First-principles data

## TiSnS$_{2}$Se$_{2}$ (Pm), sheet, 1 layer
PBE+D3(BJ) results
mean distance to the nearest neighbour: 2.506 Å
height between the outermost atoms: 3.042 Å
lattice constant a: 3.535 Å
lattice constant b: 6.447 Å

## MgZnO2 (P3m1), (11-20) surface, 9.9 Å film
DFT (PBE) results
mean distance to the nearest neighbour: 1.948 Å
distance between the film's outermost nuclei: 8.322 Å
shortest distance between two atoms: 1.885 Å

## Ti$_{3}$N$_{2}$ (R$\bar{3}$c), (0001) surface plane, 7.2 Å film
r2SCAN meta-GGA results
mean distance to the nearest neighbour: 1.982 Å
distance between the film's outermost nuclei: 6.442 Å
shortest distance between two atoms: 1.906 Å

## CuSnO$_{2}$ (P4mm), sheet, 2 layers
rev-vdW-DF2 results
mean distance to the nearest neighbour: 2.020 Å
height between the outermost atoms: 6.076 Å
mean spacing of the layers: 4.512 Å

## FeCoPtNi (Pmm2), (110) surface plane, 8.4 Å film
DFT (PBEsol) results
mean distance to the nearest neighbour: 2.472 Å
distance between the film's outermost nuclei: 6.355 Å
shortest distance between two atoms: 2.445 Å

## Ni$_{3}$Ge$_{2}$ (P$\bar{6}$m2), (11$\bar{2}$0) surface plane, 5.8 Å film
DFT (PBEsol) results
mean distance to the nearest neighbour: 2.355 Å
distance between the film's outermost nuclei: 4.194 Å
shortest distance between two atoms: 2.280 Å

## Te (Pm-3m), (111) surface, 10.9 Å film
DFT (PBEsol) results
mean distance to the nearest neighbour: 3.076 Å
distance between the film's outermost nuclei: 9.129 Å
shortest distance between two atoms: 3.075 Å

## Au$_{2}$AgSn (Cmcm), (001) surface plane, 12.3 Å film
DFT (PBEsol) results
mean distance to the nearest neighbour: 2.916 Å
distance between the film's outermost nuclei: 9.807 Å
shortest distance between two atoms: 2.896 Å

## GeSb2STe3 (R3m), sheet, 1 layer
rev-vdW-DF2 results
mean distance to the nearest neighbour: 2.888 Å
height between the outermost atoms: 10.63 Å
lattice constant a: 4.154 Å

## Pb6S5Se (P2/m), (110) surface, 11.1 Å film
DFT (PBE) results
mean distance to the nearest neighbour: 2.785 Å
distance between the film's outermost nuclei: 9.649 Å
shortest distance between two atoms: 2.672 Å

## Zr$_{2}$CAl MAX phase (P6$_{3}$/mmc), (10$\bar{1}$0) surface plane, 8.5 Å film
DFT (PBEsol) results
mean distance to the nearest neighbour: 2.379 Å
distance between the film's outermost nuclei: 6.911 Å
shortest distance between two atoms: 2.197 Å

## Ta$_{2}$NbRu$_{3}$ (P4/mmm), (110) surface plane, 8.7 Å film
DFT (PBE) results
mean distance to the nearest neighbour: 2.638 Å
distance between the film's outermost nuclei: 6.806 Å
shortest distance between two atoms: 2.547 Å

## BiSb$_{3}$Te$_{6}$ (Pm), sheet, 2 layers
PBE+D3(BJ) results
mean distance to the nearest neighbour: 3.025 Å
height between the outermost atoms: 17.52 Å
mean spacing of the layers: 10.07 Å

## RbPb2AsBr2 (P-6m2, hexagonal), (11-20)-oriented surface, slab thickness = 8.6 Å
r2SCAN meta-GGA results
mean distance to the nearest neighbour: 3.023 Å
distance between the film's outermost nuclei: 7.409 Å
shortest distance between two atoms: 2.861 Å

## NbSn2 (Fddd), (010) surface, 7.4 Å film
DFT (PBEsol) results
mean distance to the nearest neighbour: 2.811 Å
distance between the film's outermost nuclei: 6.008 Å
shortest distance between two atoms: 2.743 Å

## PtSn$_{4}$ (Ccce), (001) surface plane, 6.5 Å film
DFT (PBE) results
mean distance to the nearest neighbour: 2.681 Å
distance between the film's outermost nuclei: 5.115 Å
shortest distance between two atoms: 2.655 Å

## GePtS$_{2}$Se$_{2}$ (P2/m), sheet, 1 layer
rVV10 results
mean distance to the nearest neighbour: 2.471 Å
height between the outermost atoms: 2.920 Å
lattice constant a: 3.618 Å
lattice constant b: 6.269 Å

## Co$_{3}$ZnSi$_{5}$ (P3m1), (11$\bar{2}$0) surface plane, 7.6 Å film
DFT (PBE) results
mean distance to the nearest neighbour: 2.293 Å
distance between the film's outermost nuclei: 6.391 Å
shortest distance between two atoms: 2.239 Å

## Al$_{3}$SbAs$_{2}$ (P3m1), (11$\bar{2}$0) surface plane, 8.3 Å film
DFT (PBE) results
mean distance to the nearest neighbour: 2.499 Å
distance between the film's outermost nuclei: 7.305 Å
shortest distance between two atoms: 2.449 Å

## pyrite-type platinum dibismuthide (Pa$\bar{3}$), (001) surface plane, 6.7 Å film
DFT (PBEsol) results
mean distance to the nearest neighbour: 2.686 Å
distance between the film's outermost nuclei: 4.791 Å
shortest distance between two atoms: 2.685 Å

## dhcp potassium, (10$\bar{1}$0) surface plane, 16.3 Å film
DFT (PBE) results
mean distance to the nearest neighbour: 4.634 Å
distance between the film's outermost nuclei: 14.49 Å
shortest distance between two atoms: 4.597 Å

## ScGaO$_{3}$ (C2/m), (001) surface plane, 17.6 Å film
DFT (PBE) results
mean distance to the nearest neighbour: 1.898 Å
distance between the film's outermost nuclei: 16.45 Å
shortest distance between two atoms: 1.821 Å

## GaAl$_{2}$N$_{2}$As (I$\bar{4}$m2), (100) surface plane, 8.4 Å film
DFT-LDA results
mean distance to the nearest neighbour: 1.968 Å
distance between the film's outermost nuclei: 7.906 Å
shortest distance between two atoms: 1.822 Å

## ordered Cd$_{0.5}$Zn$_{0.5}$Se (R3m), (11$\bar{2}$0) surface plane, 6.3 Å film
DFT (PBE) results
mean distance to the nearest neighbour: 2.487 Å
distance between the film's outermost nuclei: 4.692 Å
shortest distance between two atoms: 2.415 Å

## SrSi$_{2}$ (strontium disilicide) (P4$_{1}$32), (001) surface plane, 8.1 Å film
r2SCAN meta-GGA results
mean distance to the nearest neighbour: 2.596 Å
distance between the film's outermost nuclei: 6.893 Å
shortest distance between two atoms: 2.309 Å

## fcc zirconium, (001) surface plane, 11.2 Å film
r2SCAN meta-GGA results
mean distance to the nearest neighbour: 3.105 Å
distance between the film's outermost nuclei: 8.812 Å
shortest distance between two atoms: 3.080 Å

## ZrSnS$_{2}$Se$_{2}$ (P2/m), sheet, 1 layer
PBE+D3(BJ) results
mean distance to the nearest neighbour: 2.617 Å
height between the outermost atoms: 3.252 Å
lattice constant a: 3.708 Å
lattice constant b: 6.543 Å

## NiAgIn$_{4}$ (I422), (100) surface plane, 10.0 Å film
DFT (PBEsol) results
mean distance to the nearest neighbour: 2.655 Å
distance between the film's outermost nuclei: 8.588 Å
shortest distance between two atoms: 2.594 Å

## RuIr2Si6 (I4/mmm), (100) surface, 5.9 Å film
DFT (PBEsol) results
mean distance to the nearest neighbour: 2.402 Å
distance between the film's outermost nuclei: 3.992 Å
shortest distance between two atoms: 2.391 Å

## IrAl, (110) film, about 11 Å thick, with Pt for the outermost Al
DFT (PBEsol) results
mean distance to the nearest neighbour: 2.542 Å
height between the outermost atoms: 8.913 Å
distance from a replaced site to the nearest atom of the rest of the film: 2.616 Å

## Ir2SbAsS2 (P21), (001) surface, 11.8 Å film
DFT (PBEsol) results
mean distance to the nearest neighbour: 2.363 Å
distance between the film's outermost nuclei: 10.58 Å
shortest distance between two atoms: 2.227 Å

## Hf2ZrC3 (P-3m1), (10-10) surface, 5.7 Å film
DFT (PBEsol) results
mean distance to the nearest neighbour: 2.127 Å
distance between the film's outermost nuclei: 4.327 Å
shortest distance between two atoms: 2.123 Å